{"formula": "β-(InxGa1−x)2O3 (x = 0.125)–β-AlInxGa1−xO3 (x = 0.5) heterointerface grown on β-In0.25Ga1.75O3(010)", "xc": "a dielectric-dependent hybrid + SOC", "CBM of β-AlIn0.5Ga0.5O3 relative to β-In0.25Ga1.75O3 [eV]": 0.312, "computed band gap E_g of β-In0.25Ga1.75O3 [eV]": 4.747, "computed band gap E_g of β-AlIn0.5Ga0.5O3 [eV]": 5.085}
{"formula": "TaN(10-10) [P-6m2] on top of InSe(0001) [P-6m2]", "xc": "r²SCAN+rVV10", "shortest interatomic distance across the interface [angstrom]": 3.26, "interface dipole potential [eV]": 0.02}
{"formula": "P4/mmm MnAl(001) on P4/nmm AcOBr(001)", "xc": "r²SCAN+rVV10", "remark": "this method failed a lab check: work of separation", "work of interfacial separation [J/m²]": 0.44}
{"formula": "K0.5Na0.5Ta0.75Nb0.25O3/LaAl0.75Sc0.25O3 on K0.5Na0.5Ta0.75Nb0.25O3(001)", "xc": "a dielectric-dependent hybrid + SOC", "VBM of K0.5Na0.5Ta0.75Nb0.25O3 relative to LaAl0.75Sc0.25O3 [eV]": -0.121, "computed band gap E_g of K0.5Na0.5Ta0.75Nb0.25O3 [eV]": 3.631, "computed band gap E_g of LaAl0.75Sc0.25O3 [eV]": 6.044}
{"formula": "Sr(111)/Hf-terminated HfB2(0001) (aluminium diboride structure) interface", "xc": "r²SCAN+rVV10", "work of separation (WoS) [J/m²]": 2.04, "wetting angle [degrees]": 0, "film–substrate separation [angstrom]": 3.14}
{"formula": "Rh(001) on HfO2(111) (baddeleyite structure)", "xc": "r²SCAN+rVV10", "remark": "this method failed a lab check: a work of adhesion's change between two substrates", "work of separation (WoS) [J/m²]": 1.66, "work of adhesion W_ad (at most 2γ_metal) [J/m²]": 1.66, "wetting angle [degrees]": 117}
{"formula": "Fm-3m SrO(100) on Fm-3m Be2C(111)", "xc": "r²SCAN+rVV10 with HSE06 band edges", "VBM of SrO relative to Be2C [eV]": -3.68, "CBM of SrO relative to Be2C [eV]": -0.82}
{"formula": "ZrPtGe(001) [Pnma]/TlErS2(0001) [R-3m] stack", "xc": "r²SCAN+rVV10 with HSE06 band edges", "remark": "this method failed a lab check: a barrier's change between two metals on one substrate; 4f levels left out", "n-type SBH [eV]": 0.61, "p-type SBH [eV]": 1.20}